First-principles data

Compound; Symmetry; System; Method; Heat of solution of Pb [eV]; Heat of solution of Pb at saturation [eV]; Change of volume by one atom of Pb [Å³]
Y2CuGe3; Fmmm, No. 69; isolated Pb impurity; DFT (r2SCAN); 1.46; 1.46; 8.8
Mn3Co8Si5; Pm-3m, No. 221; isolated Pb impurity; DFT (r2SCAN); 2.21; 2.21; 11.9
CuSi; Immm, No. 71; isolated Pb impurity; DFT (r2SCAN); 1.52; 1.52; 15.0
Ta5Ru6Rh; Immm; dilute Pb solute; DFT (r2SCAN); 0.99; 0.99; 2.5